1. Rb2WO2F4 in Ama2: HSE06 calculated least direct gap 5.86 eV, calculated band gap with spin-orbit coupling 5.74 eV
2. CsAgCdTeSe in No. 62, (111)-oriented surface: r2SCAN+rVV10 surface energy 0.46 J/m2